First-principles data

We ran DFT-HSE06 on monoclinic Ru2PtAg in Cm and found that its density of states within about 0.4 eV of the Fermi level is 0.645 states/eV per atom. When an Al substitutional on Sn (AlSn) (site 5 of 5) in monoclinic Y2Rh3Sn5 in P21 (1 in 20) is calculated with DFT-HSE06, the density of states within about 0.4 eV of the Fermi level is 0.348 states/eV per atom. When a neutral Ag-on-Ca antisite in CaYAgIn in F-43m (32-atom cell) is calculated with SCAN+rVV10, the density of states within about 0.4 eV of the Fermi level is 0.504 states/eV per atom. We ran DFT-HSE06 on an Ag substitutional on Fe (AgFe) in L12 Fe3Ge (1 in 24) and found that its density of states within about 0.4 eV of the Fermi level is 0.324 states/eV per atom, its spin polarisation near the Fermi level is -36.77 %, its net spin moment of the cell is 65.42 μB and its largest spin moment on one atom is 3.071 μB. When Y4Ga2O in I4/mmm is calculated with DFT-r2SCAN, the density of states within about 0.4 eV of the Fermi level is 0.463 states/eV per atom. When trigonal Cu8In3Sn in P3m1 is calculated with r2SCAN+D3(BJ)-ATM, the density of states within about 0.4 eV of the Fermi level is 0.249 states/eV per atom. We ran r2SCAN+SOC on Bi substituting for Sn in Hf3C2Sn in P63/mmc (1 in 6) and found that its density of states within about 0.4 eV of the Fermi level is 0.255 states/eV per atom. When a Sr substitutional on Ba (SrBa) in monoclinic Ba2Mg6In in C2/m (1 in 8) is calculated with DFT-HSE06, the density of states within about 0.4 eV of the Fermi level is 0.497 states/eV per atom. When an Os substitutional on Fe (OsFe) in tetragonal FePd5Au2 in I4/mmm (1 in 4) is calculated with DFT-HSE06, the density of states within about 0.4 eV of the Fermi level is 0.480 states/eV per atom, the spin polarisation near the Fermi level is 1.56 %, the net spin moment of the cell is 0.847 μB and the largest spin moment on one atom is 3.909 μB. We ran optB88-vdW on a Sn substitutional on P (SnP) (8-fold site) in monoclinic WP2 (tungsten diphosphide) in C2/m (1 in 24) and found that its density of states within about 0.4 eV of the Fermi level is 0.344 states/eV per atom. We ran DFT-HSE06 on Mn substituting for Ti (next to 2 Ge, 2 Mo, 3 Si and 4 Ti) in Ti5Mo5Ge3Si3 in Cm (1 in 10) and found that its density of states within about 0.4 eV of the Fermi level is 0.383 states/eV per atom, its spin polarisation near the Fermi level is 3.03 %, its net spin moment of the cell is 4.029 μB and its largest spin moment on one atom is 4.002 μB. When a Zn substitutional on Mg (ZnMg) in tetragonal Mg2Rh5CoB2 in P4/mbm (1 in 8) is calculated with r2SCAN+rVV10, the density of states within about 0.4 eV of the Fermi level is 0.406 states/eV per atom, the spin polarisation near the Fermi level is -22.48 %, the net spin moment of the cell is 12.45 μB and the largest spin moment on one atom is 2.320 μB. When SrAg4Ge2 in P2/m is calculated with BLYP, the density of states within about 0.4 eV of the Fermi level is 0.323 states/eV per atom. When Si substituting for Ni in Ni3In in P63/mmc (1 in 18) is calculated with r2SCAN+rVV10, the density of states within about 0.4 eV of the Fermi level is 0.865 states/eV per atom and the largest spin moment on one atom is 0.000 μB. We ran r2SCAN+SOC on a W substitutional on Ti (WTi) in hexagonal Ti2GaN in P63/mmc (1 in 16) and found that its density of states within about 0.4 eV of the Fermi level is 0.416 states/eV per atom. We ran DFT-r2SCAN on orthorhombic TiNb5CoNi5 in Imm2 and found that its density of states within about 0.4 eV of the Fermi level is 0.969 states/eV per atom. When rhombohedral Mg4ZrNb3N8 in R-3m is calculated with mBEEF, the density of states within about 0.4 eV of the Fermi level is 0.271 states/eV per atom. We ran DFT-r2SCAN on MnRuCoGa in F-43m and found that its density of states within about 0.4 eV of the Fermi level is 0.822 states/eV per atom, its spin polarisation near the Fermi level is 57.48 % and its largest spin moment on one atom is 3.039 μB. When Y substituting for La (site 2 of 2) in La6RuIr2Rh in R3 (1 in 18) is calculated with DFT-r2SCAN, the density of states within about 0.4 eV of the Fermi level is 0.537 states/eV per atom. We ran AM05 on a neutral Sn vacancy (VSn) (site 1 of 2) in tetragonal Ag12InSn3 in P4/mmm (32-atom cell) (remark: doubtful) and found that its density of states within about 0.4 eV of the Fermi level is 0.329 states/eV per atom. When a neutral Cu-on-Ge antisite in CuTiGe in P63mc (36-atom cell) is calculated with DFT-r2SCAN, the density of states within about 0.4 eV of the Fermi level is 0.467 states/eV per atom. When Cr substituting for Ir in NbIr3 in Pm-3m (1 in 24) is calculated with DFT-HSE06, the density of states within about 0.4 eV of the Fermi level is 0.252 states/eV per atom, the spin polarisation near the Fermi level is -2.12 %, the net spin moment of the cell is 3.03 μB and the largest spin moment on one atom is 3.180 μB. When a Ge substitutional on Nb (GeNb) in hexagonal NbAu2 in P6/mmm (1 in 9) is calculated with r2SCAN+D3(BJ)-ATM, the density of states within about 0.4 eV of the Fermi level is 0.452 states/eV per atom. We ran DFT-r2SCAN on hexagonal EuCuSb in P63/mmc and found that its density of states within about 0.4 eV of the Fermi level is 2.074 states/eV per atom, its spin polarisation near the Fermi level is 97.66 % and its largest spin moment on one atom is 6.925 μB. When a neutral Mo vacancy (VMo) in rhombohedral BaMo6Te8 in R-3 (30-atom cell) is calculated with r2SCAN+SOC (remark: doubtful: the average over energy may be far from the value at the Fermi level itself, and can even change the other way), the density of states within about 0.4 eV of the Fermi level is 0.358 states/eV per atom. We ran DFT-PBEsol on Ga substituting for Pt in La2Pt6PdB in R-3m (1 in 24) and found that its density of states within about 0.4 eV of the Fermi level is 0.458 states/eV per atom. When Os substituting for Fe in MgHfFe4 in F-43m (1 in 16) is calculated with DFT-PBEsol, the density of states within about 0.4 eV of the Fermi level is 0.819 states/eV per atom, the spin polarisation near the Fermi level is 0.19 %, the net spin moment of the cell is 21.86 μB and the largest spin moment on one atom is 1.713 μB. We ran r2SCAN+rVV10 on a neutral Zr self-interstitial (Zr_{i}) in tetragonal Zr4NbN4 in I4/m (36-atom cell) and found that its density of states within about 0.4 eV of the Fermi level is 0.349 states/eV per atom. When a Zr substitutional on Ti (ZrTi) in tetragonal Ti2Mo2Ru in I4/mmm (1 in 10) is calculated with DFT-r2SCAN, the density of states within about 0.4 eV of the Fermi level is 0.520 states/eV per atom. We ran DFT-r2SCAN on a neutral Mg vacancy (VMg) in tetragonal Mg2Ga5 in I4/mmm (28-atom cell) and found that its density of states within about 0.4 eV of the Fermi level is 0.285 states/eV per atom. When orthorhombic Mo4Ni3 in Cmmm is calculated with optB88-vdW, the density of states within about 0.4 eV of the Fermi level is 1.133 states/eV per atom. We ran DFT-PBEsol on tetragonal BaMg2AgGa in I4mm and found that its density of states within about 0.4 eV of the Fermi level is 0.702 states/eV per atom.